Formula	Space group	System	Method	Remark	N(E) within ~0.2 eV of EF [states/eV per atom]
MnCrVTi	#99	-	vdW-DF2	doubtful: the cells may be in different spin or electronic states, so their differences needn't come from the stated change	0.956
tantalum diboride(100) surface	#141	9.5 Å thin film	AM05	-	0.236